Computed values

When Sr₃ScAl₂O₈ [C2/c, no. 15] is calculated with r2SCAN meta-GGA, the average net Bader charge per Sr atom is 1.62 e, the average net Bader charge per Sc atom is 2.11 e, the average net Bader charge per Al atom is 2.54 e and the average net Bader charge per O atom is -1.51 e.
When Ca3Ag3AsP2 [P-62m] is calculated with r2SCAN meta-GGA, the solar absorptance at zero transmittance is 62 %, the visible light transmittance of a 10 nm film is 39 %, the width of the energy range where the principal components of Re ε differ in sign is 0.00 eV and the average imaginary part of the interband relative permittivity (800–2500 nm) is 2.4.
We ran r2SCAN meta-GGA on Nb₆MnGa₂ [P6̄2m, no. 189] and found that its density of electronic states at ε_F is 0.73 per eV per atom.
When InCrSnCl6 [P312] is calculated with r2SCAN+U+rVV10, the main component V_zz of the EFG tensor at In is -0.67 ×10²¹ V/m², the (V_xx − V_yy)/V_zz at the In site is 0.01, the magnitude of the In quadrupole coupling constant is 12.6 MHz, the max. NQR freq. (In) is 2.10 MHz, the main component V_zz of the EFG tensor at Cr is 0.111 ×10²¹ V/m² and the (V_xx − V_yy)/V_zz at the Cr site is 0.07.
When SrCaMgCl₆ [P3̄1c, no. 163] is calculated with r2SCAN+rVV10 shifted to the HSE06 gap, the RI (long-wavelength limit) is 1.67, the electronic part of the relative permittivity (ε_el) is 2.80, the RI at 589 nm is 1.69, the birefringence in the long-wavelength limit is 0.015, the optical anisotropy Δn (589 nm) is 0.016 and the Abbe number (ν_d) is 48.
We ran r2SCAN meta-GGA on B2 NdHg and found that its optical absorption per unit volume of a small spherical particle in water between 400 and 700 nm is 18 μm²/μm³ and its optical absorption per unit volume of a small spherical particle in water between 700 and 1350 nm is 5.8 μm²/μm³.
We ran r2SCAN meta-GGA on Ba3MgRu2O9 [P-3m1] and found that its net magnetization is 0.00 μB/atom.
We ran r2SCAN+rVV10 on zirconium tetrachloride [Pca2₁, no. 29] and found that its Zr 4d electron count per atom (filled states) is 2.4, its Cl 3p electron count per atom (filled states) is 5.3 and its band center ε_3p − E_VBM of occupied Cl states is -1.43 eV.
We ran r2SCAN+rVV10 on Ba₁₁P₁₀ [I4/mmm, no. 139] and found that its P–P nearest-neighbor distance is 2.27 Å and its distance between the nearest barium and phosphorus atoms is 3.05 Å.
We ran r2SCAN+U+rVV10 on Rb₂MoCl₆ [R3̄m, no. 166] and found that its highest spin moment in any atom-centred sphere is 1.44 μ_B.
When Ba₂SrAl₂P₄ [C2/m, no. 12] is calculated with r2SCAN+rVV10, the electron band mass is 0.37 m_e.
We ran r2SCAN meta-GGA on SrNiPdBi₂ [P2₁/m, no. 11] and found that its real relative permittivity (n² − k²) at 633 nm is -4.4 and its imaginary permittivity ε″ at 633 nm is 7.6.